Simulation summary

Within r²SCAN ΔSCF on r²SCAN+rVV10 geometries, a surface Zn atom (bonded to 4 O; 1.3 Å below the adsorbate-free surface's top heavy atom; one of 2 alike) beside reacted HCl (split into Cl (on Zn) and H (on O)) on hydroxylated wurtzite ZnO(0001), with 5.6 bridging OH per nm² (coverage 0.92 per nm²) (remark: its lab check passed, but had no case like this; the slab has an unscreened polarization field; other products may be lower) is found to have a final-state (screening) part of the Zn 2p3/2 shift (relative to the substrate's own line) of 0.19 eV.